Simulation summary

Zr24Au10C12PS [P21/m], compare: elements by LDA → LDA-calculated energy gap 0.00 eV
Hf3TaWSi3N [P-31m], (2-1-12) face by PBEsol → surface energy per unit area 2.39 J/m2
lithium bismuth telluride Li7BiTe2 [I4/mmm] by r2SCAN+rVV10 → formation energy from the elements -0.94 eV atom⁻¹
lead bismuth oxide PbBi2O4 [P-4] by optB86b-vdW → calculated band gap 1.34 eV
Y7Cr8O24 [Pm] by r²SCAN → volume per atom 10.9 Å3/atom
TiCuSi [P4/nmm] by r²SCAN → crystal density 5.62 g/cc, energy relative to the most stable decomposition products 11 meV/atom, cohesive energy 4.97 eV atom⁻¹, electronic DOS g(E_F) 0.42 per eV per atom
Na8Mg9Al6SiP16 [Cm] by r²SCAN → formation energy from the elements -0.77 eV atom⁻¹
lithium strontium copper arsenide Li2Sr3CuAs3 [Cmcm] by r2SCAN+rVV10 → crystal density 4.54 g/cc, cohesive energy 3.60 eV atom⁻¹